| formula | case | theory | remark | result |
|---|---|---|---|---|
| t-Hf₀.₅Zr₀.₅O₂ (112) slab in vacuum (P42/nmc, 8 cation layers) | hkl relative to a 3.6 Å × 3.6 Å × 5.2 Å cell, alternating Hf and Zr cation planes, each surface covered with 1 H₂O per 37 Å² cell | r2SCAN+rVV10 | not checked against measurements; it may have no barrier to the lower form; sensitive to the arrangement of H; only metastable | eff. coordination no., cation layer 7 from the higher-vacuum-level side 6.1; eff. coordination no., cation layer 8 from the higher-vacuum-level side 5.6 |
| freestanding HfO₂ membrane with (011) faces and 8 cation layers, derived from the polar oIII polymorph (Pca2_1) | unpassivated film, in-plane lattice biaxially strained by -3%, c is the polar axis | r2SCAN+rVV10 | not checked against measurements; it may have no barrier to the lower form; only metastable | effective CN in cation plane 7, counted from the surface toward which the polarization points 6.4; effective CN in cation plane 8, counted from the surface toward which the polarization points 5.3 |
| freestanding ZrO₂ membrane with (011) faces and 8 cation layers, derived from the polar oIII polymorph (Pca2_1) | Ps along c, 1 × (OH⁻ on the + face, H⁺ on the − face) adsorbed per cell of area 38 Å² | r2SCAN+rVV10 | not checked against measurements | effective CN in cation plane 7, counted from the surface toward which the polarization points 6.8; effective CN in cation plane 8, counted from the surface toward which the polarization points 5.3 |